Simulation summary

1. orthorhombic Al3As2Sb in Cmc2_1: HSE06 hybrid DFT theoretical band gap 1.9 eV
2. hexagonal BeCsSb in P-6m2: HSEsol theoretical band gap 1.2 eV
3. trigonal Al2GaPAs2 in P3m1: HLE17 theoretical band gap 1.7 eV
4. tetragonal FeNaI4 in I-4: HSE06 hybrid DFT (remark: not the ground state) theoretical band gap 2.3 eV